{"formula": "HgCd3Te4", "sg": "I-42m", "expt.": "Cd0.75Hg0.25Te (alloy, F-43m): optical gap = 1.03 eV (film, electrodeposited, annealed at 300 C, optical absorption)", "xc": "HSE06", "calculated E_gap [eV]": 1.1}